Simulation summary

Calculations on hcp Ag (P63/mmc) with DFT-PBEsol yield a density of states N(E) averaged over approximately E$_F$ ± 0.4 eV of 0.297 states/eV per atom.